| Compound | Space group | System | Theory | Spin density integrated over the atom's Voronoi cell [electrons] |
|---|---|---|---|---|
| InGaZnO4 | P2/m | Cr on Ga's site, Ga and Zn ordered in rows, charge +1, spin 1, about Cs symmetry, nucleus: In with 6 O at 2.14 to 2.23 Å, 3.61 Å from the atom with the most spin, mean of 2 alike | r2SCAN on HSE06 geometries | 0.003 |